Formula	Space group	Method	Cell volume per atom [Å^3/atom]
monoclinic NdSbO4	C2/c, monoclinic	DFT-HSE06	13.3